First-principles data

Mg3Zn11O14 (Cm)
functional: r2SCAN+rVV10
bulk modulus: 148 GPa

rhombohedral ordered CoGaSn0.5Ge0.5 (R3m, rhombohedral)
functional: DFT-PBEsol
bulk modulus: 126 GPa